First-principles data

Crystal	System	Method	Remark	Result
reaction MoCpN(CO)* → MoCpN* + CO* on Mo(110)	-	harmonic transition-state theory on RPBE//rev-vdW-DF2	-	log10 k_fwd (s⁻¹) at 200 °C 4.1; log10 k_fwd (s⁻¹) at 300 °C 5.8; log10 k_fwd (s⁻¹) at 400 °C 7.0; log₁₀(k_−1/s⁻¹), reverse step, per site with θ = 1 for each reacting adsorbate, T = 300 °C 13.1
dissociation step *RuCl2(CO)2 → *RuCl2(CO) + *CO on the (0001) facet of Ru	-	harmonic transition-state theory on rev-vdW-DF2	this method missed its lab check on barriers	log10 k_fwd (s⁻¹) at 200 °C 8.2; log10 k_fwd (s⁻¹) at 300 °C 9.2; log10 k_fwd (s⁻¹) at 400 °C 9.8; log₁₀(k_−1/s⁻¹), reverse step, per site with θ = 1 for each reacting adsorbate, T = 300 °C 11.1
surface reaction P(CH3)3_ads → P(CH3)2_ads + CH3_ads at the Al-terminated (001) surface of θ-CuAl2	-	harmonic transition-state theory on RPBE//rev-vdW-DF2	-	log10 k_fwd (s⁻¹) at 200 °C -4.6; log10 k_fwd (s⁻¹) at 300 °C -1.4; log10 k_fwd (s⁻¹) at 400 °C 0.8; log₁₀(k_−1/s⁻¹), reverse step, per site with θ = 1 for each reacting adsorbate, T = 300 °C -5.2; log10 of the reactive sticking probability at 300 °C -13.9
Ir(c-C(CHCH3)CHCHCHCH)(CO)2* → Ir(CO)2* + c-C(CHCH3)CHCHCHCH* on Ir(111)	-	harmonic transition-state theory on optB88-vdW//rev-vdW-DF2	the same calculation in rev-vdW-DF2 missed its lab check on barriers	log10 k_fwd (s⁻¹) at 200 °C 6.5; log10 k_fwd (s⁻¹) at 300 °C 7.7; log10 k_fwd (s⁻¹) at 400 °C 8.5; log₁₀(k_−1/s⁻¹), reverse step, per site with θ = 1 for each reacting adsorbate, T = 300 °C 5.1
reaction SiOC(CH3)(CHC(CH3)(O))* → acac* + Si* on Ni/Si-terminated NiSi(111)	acac: acetylacetonate	harmonic transition-state theory on RPBE//rev-vdW-DF2	the surface itself rearranges; the barrier may be too low, as DFT didn't follow the whole path	log10 k_fwd (s⁻¹) at 200 °C 5.3; log10 k_fwd (s⁻¹) at 300 °C 6.6; log10 k_fwd (s⁻¹) at 400 °C 7.5; log₁₀(k_−1/s⁻¹), reverse step, per site with θ = 1 for each reacting adsorbate, T = 300 °C 4.0
*RhH(CO)2 → *Rh(CO)2 + *H over Rh(111)	-	harmonic transition-state theory on r²SCAN+rVV10//rev-vdW-DF2	the same calculation in rev-vdW-DF2 missed its lab check on barriers; the slab's lower magnetic state isn't used	log10 k_fwd (s⁻¹) at 200 °C 11.7; log10 k_fwd (s⁻¹) at 300 °C 12.0; log10 k_fwd (s⁻¹) at 400 °C 12.3; log₁₀(k_−1/s⁻¹), reverse step, per site with θ = 1 for each reacting adsorbate, T = 300 °C 10.7
fragmentation of adsorbed SiCl2CH2CHCH2 into CH2CHCH2 and SiCl2 adspecies on Si-terminated NiSi2(111)	-	harmonic transition-state theory on optB88-vdW//rev-vdW-DF2	the same calculation in rev-vdW-DF2 missed its lab check on barriers	log10 k_fwd (s⁻¹) at 200 °C 0.7; log10 k_fwd (s⁻¹) at 300 °C 3.1; log10 k_fwd (s⁻¹) at 400 °C 4.7; log₁₀(k_−1/s⁻¹), reverse step, per site with θ = 1 for each reacting adsorbate, T = 300 °C 7.3